DFT results

- free-standing HfO2 slab (parent phase: monoclinic P21/c, orientation: (-111), cation layers: 6), bare, doped with 1 Ta for Hf and 1 N for O per 44 Å² cell, dopants in the second cation layer: r2SCAN+rVV10 (remark: not checked against measurements) solution energy (taking up monoclinic TaON and giving off monoclinic HfO2) 0.306 eV per Ta, change in vacuum-level offset upon doping (face nearer the dopants minus far face) 0.14 eV